First-principles data

crystal, system, functional, "SC transition temperature (r2SCAN, electron-doped, 0.1 e⁻/atom) [K]", "Tc (anisotropic, r2SCAN, 0.1 e⁻/atom doping) [K]", r2SCAN electron-phonon coupling constant λ at a doping of 0.1 electrons per atom, "ω_log (r2SCAN, electron doping of 0.1 e/atom) [meV]"
3C-GaP, "carriers: electrons, per-atom: 0.1", DFT (r2SCAN), 2.1, 2.2, 0.54, 13.7